Q: What does rev-vdW-DF2 give for adsorbed SiH2N(CH3)2 splitting into adsorbed N(CH3)2 and SiH2 on tetragonal MoSi2(110) with Mo/Si termination?
A: The breaking N-Si bond distance at the TS is 2.63 angstrom, the imaginary frequency of the transition state (magnitude, rigid slab) is 94 cm⁻¹, the total net Bader charge of the adsorbed species in the TS geometry is -0.85 e and the zero-point vibrational energy correction to the forward reaction barrier is -0.08 eV.